First-principles data

| compound | functional | remark | result |
|---|---|---|---|
| O-covered Be(0001) | HSE06 | may be unconverged | adsorbate-induced work function change at 1/4 ML 0.46 eV |
| Be hopping along Si³⁺-Si³⁺-O at a Si(001)/SiO2 interface, model B (entry 1: Si-Si 2.26 Å, Si-O-Si 123°) | PET-MAD (a learned potential) | - | ΔE of the hop 0.494 eV; diffusion barrier 0.494 eV |
| Σ17(530) grain boundary in Cu with C in hole 3 and its roomy atom taken out and S for its tight atom | PET-MAD (a learned potential) | - | average segregation energy per defect -0.749 eV; interfacial energy of the grain boundary 0.45 J m-2; excess volume 0.870 angstrom |
| Si hopping along Si²⁺-CH2(for O)-Si²⁺ at a Si(001)/SiO2 interface, model A (across 10: Si-O-Si 139°) | PET-MAD (a learned potential) | - | ΔE of the hop -0.0902 eV; diffusion barrier 0.507 eV |